DFT results

compound & space group & case & theory & E$_{surf}$ of the energetically most favourable (111) termination [J m⁻²] \\
\hline
HgAl2S4 & Fd-3m & face: (1 1 1) & r²SCAN & 0.58 \\